First-principles data

A C atom (bonded to 1 H at 1.08 Å and 3 Si at 1.86 to 1.87 Å; bonded to the added H; 3.9 Å into the 4H-SiC from the interface at the Si face (0001) of 4H-SiC) at a Si vacancy with added 3 H (charge 0; spin moment 1 μB; 3.1 Å into the 4H-SiC from the interface at the Si face (0001) of 4H-SiC) in a stack of SiO2 on the polar planes of SiC (4H polytype) was studied in HSE06 ΔSCF (remark: atoms' shifts narrowly missed their lab check; one small model of the interface; the mean of any spin-split line), where its C 1s BE shift (reference: mean peak position inside defect-free 4H-SiC) equals -0.03 eV. tetragonal (P42/nmc) Hf0.5Zr0.5O2 with Ti on 12.5% of the cation sites (clamped to the polar phase's (001) plane at -2% biaxial strain, in its own lowest orientation, one quasi-random Hf14Zr14Ti4O64 cell) was studied in LDA (remark: not checked against measurements; the tetragonal cell is distorted, and is tetragonal only on average), where its ε_∞ (mean) equals 5.52. A vanadium-for-Ni substitution in nickel silicide Ni3Si in Pm-3m was studied in r²SCAN (remark: not checked against measurements), where its defect formation energy of dissolved V, chemical potentials fixed by bulk V and bulk Ni equals 0.46 eV. Within HSE06, the vacancy–Y complex (V_Al–Y_Al) in α-Al2O3 (charge 0, spin 1/2, about C1 symmetry, nucleus: Al with 6 O at 1.83 to 1.98 Å, 1.98 Å from the atom with the most spin) (remark: a lower, rearranged state exists; the isotropic part lacks core polarization) is found to have an isotropic hyperfine parameter a for ²⁷Al of -12.3 MHz and a ²⁷Al anisotropic hyperfine constant b (A∥ = a + 2b) of 0.99 MHz.